Computed values

- CsMo₂Br₇ [I4₁/amd]: a test of r2SCAN+U+rVV10's magnetic order (no splitting calculated) (remark: not an altermagnet) mean AM spin splitting at the HSE06 level 0.000 eV
- BeGeSb₂ [I4̄2d]: r2SCAN+rVV10 formation energy from the elements 0.0 eV/atom
- Cu₄ZnO₃ [P1]: DFT-r2SCAN magnetic moment 0.0 μ_B/atom
- niobium monoboride (NbB) [I4₁/amd]: DFT-r2SCAN crystal density 7.54 g/cc, formation energy ΔEcp relative to the most competing phases 22 meV per atom, cohesive energy (E_coh) 7.14 eV/atom, electronic density of states at the Fermi level N(EF) 0.27 per eV per atom; vs experimental value: NbB (Cmcm): density = 7.5 g/cm³
- Ru₃Au₅ [C2/m]: DFT-r2SCAN volume per atom 16 Å³ per atom
- AlCr₇O₁₂ [R3̄]: r2SCAN+U largest atomic magnetic moment 2.44 μ_B, magnetization 0.00 T, E(lowest non-FM order) − E(FM) -51 meV per magnetic atom
- dicalcium silicate (Ca₂SiO₄) [P4/mmm], (210) face: DFT-r2SCAN (remark: may be polar) γ_surf 1.4 J m⁻²
- HfVO4 [I41/a]: DFT-r2SCAN crystal density 7.73 g/cc, formation energy ΔEcp relative to the most competing phases 43 meV per atom, cohesive energy (E_coh) 6.91 eV/atom